Computed values

We ran r2SCAN+SOC on Zn substituting for Mg in Sr2MgIr4Ge3 in P-4m2 (1 in 4) and found that its DOS near EF (about ±0.4 eV) is 0.376 states/eV per atom. When the point defect As_Sn in Mg-Mn-Sn compound MgMnSn in P4/nmm (site fraction 1/8) is calculated with DFT (PBEsol), the DOS near EF (about ±0.4 eV) is 0.587 states/eV per atom, the spin polarization P close to the Fermi level is -19.37 %, the net magnetic moment of the simulation cell (spin only) is 17.34 μB and the maximum site-projected spin moment is 2.377 μB. When Sr2MgPd4Sb3 in P-4m2 is calculated with EV93, the DOS near EF (about ±0.4 eV) is 0.434 states/eV per atom. We ran DFT (PBEsol) on the point defect V_Hf^{0} in hafnium zirconium niobium nitride HfZr3NbN5 in I4mm (supercell size: 50 atoms) (remark: doubtful: the cells may differ in a second way, such as a distortion that only some of them made, so their differences needn't come from the stated change) and found that its DOS near EF (about ±0.4 eV) is 0.337 states/eV per atom. We ran DFT (PBEsol) on Y4N3 in I4/mmm (remark: doubtful: it relaxed to a cell whose proportions differ from the given one's by over 8%) and found that its DOS near EF (about ±0.4 eV) is 0.361 states/eV per atom. We ran DFT (r2SCAN) on the point defect Se_Cl in lanthanum tin chloride La5Sn3Cl in P63/mcm (site fraction 1/4) and found that its DOS near EF (about ±0.4 eV) is 0.725 states/eV per atom. When the point defect O_i^{0} in vanadium germanide VGe2 in I4/mmm (supercell size: 27 atoms) is calculated with r2SCAN+D3(BJ), the DOS near EF (about ±0.4 eV) is 0.438 states/eV per atom. When VMoS3Se in P1 is calculated with DFT-LDA, the DOS near EF (about ±0.4 eV) is 0.568 states/eV per atom. When the point defect B_i^{0} in yttrium palladium gold boride YPd3AuB in P-31m (supercell size: 36 atoms) is calculated with HISS, the DOS near EF (about ±0.4 eV) is 0.287 states/eV per atom. When the point defect Ti_Sc in scandium tin arsenide Sc2SnAs in R-3m (site fraction 1/14) is calculated with DFT (r2SCAN), the DOS near EF (about ±0.4 eV) is 0.406 states/eV per atom. We ran mBEEF on V3Ni in Pm-3n and found that its DOS near EF (about ±0.4 eV) is 1.283 states/eV per atom. We ran DFT (r2SCAN) on the point defect H_i^{0} in In-Bi compound InBi in I4/m (supercell size: 24 atoms) and found that its DOS near EF (about ±0.4 eV) is 0.456 states/eV per atom. We ran DFT (PBEsol) on the point defect Nb_Ta in zirconium titanium tantalum silicide ZrTiTa2Si8 in C2 (site fraction 1/6) and found that its DOS near EF (about ±0.4 eV) is 0.419 states/eV per atom. When Ge substituting for Bi in BiNiF6 in R-3 (1 in 4) is calculated with DFT (PBEsol), the DOS near EF (about ±0.4 eV) is 0.244 states/eV per atom, the spin polarization P close to the Fermi level is 38.31 % and the maximum site-projected spin moment is 1.098 μB. We ran rev-vdW-DF2 on the Ta-W-Mo compound Ta3WMo8 in P1 and found that its DOS near EF (about ±0.4 eV) is 0.516 states/eV per atom. When a neutral Se vacancy (site 3 of 5) in Hf4ZrSe5Te5 in P3m1 (45-atom cell) is calculated with optB86b-vdW, the DOS near EF (about ±0.4 eV) is 0.342 states/eV per atom.